TiWC₂ in P31m, tantalum substituting for titanium (Ta_Ti) (3-fold site), 1/9 substitution | BEEF-vdW | near-Fermi-level density of states (DOS, window half-width ≈ 0.4 eV): 0.465 states/eV per atom
Bi₃Pd₁₂Pt in P4/mmm, neutral vacancy on the palladium sublattice (V_Pd) (site 1 of 5), supercell of 32 atoms | r2SCAN | near-Fermi-level density of states (DOS, window half-width ≈ 0.4 eV): 0.717 states/eV per atom